Calculated properties

Task: estimate the DFT (r2SCAN) result for Be2MgTe3 in No. 9.
Answer: calculated E_gap 2.47 eV

Task: estimate the r2SCAN+rVV10 result for the In(101)/LiF(001) interface.
Answer: interfacial distance 3.23 Å

Q: What does r2SCAN+rVV10 with HSE06 band edges give for a film of orthorhombic BaCu2Se2(001) on zinc-blende ZnTe(110)?
A: The valence band offset ΔE_v (positive if lower in ZnTe) is 0.446 eV and the conduction band offset ΔE_c (positive if lower in ZnTe) is 0.102 eV.

Q: What does DFT (r2SCAN) give for W3Rh on amorphous ZrO2 (remark: a learned potential made the glass)?
A: The vacuum work function of the separated metal slab is 4.39 eV and the unrelaxed work of separation is 3.05 J/m2.

Q: What does DFT (r2SCAN) give for PSbTi2 in No. 194?
A: The formation energy per atom is -1.01 eV/atom.

Task: estimate the r2SCAN+rVV10 result for fluorite ThO2(110) on a cubic GaAs(110) substrate.
Answer: interface separation energy 1.30 J/m2, minimum interfacial distance 1.95 Å and interface dipole potential step ΔV -2.83 eV

Task: estimate the r2SCAN+rVV10 result for cubic BaMoO3(100) on a rhombohedral CuAlO2(01-12) substrate.
Answer: minimum interfacial distance 1.98 Å and interface dipole potential step ΔV -1.03 eV

Q: What does r2SCAN+rVV10 with HSE06 band edges give for Pmmn Cu3Al(100) on I4/mcm AgAuF4(101) (remark: this method failed a lab check: a barrier's change between two metals on one substrate)?
A: The n-type Schottky barrier height is 1.34 eV and the p-type Schottky barrier height is 0.963 eV.